DFT (LDA) predicts that CaPt₃Si (I4mm) has a calculated band gap of 0.00 eV.